Al2TeSe, sheet; PBE+D3(BJ) (remark: doubtful); conduction band minimum below the vacuum level: 3.39 eV
HP3-silicon(IV) sulfide, (110) face, 9.5 Å slab; GGA-PBE; conduction band minimum below the vacuum level: 4.31 eV